Q: What does r²SCAN give for Ni lattice diffusion in face-centred cubic Cu (remark: this method missed its lab check)?
A: The migration energy of the substitutional nickel–copper vacancy complex is 1.14 eV.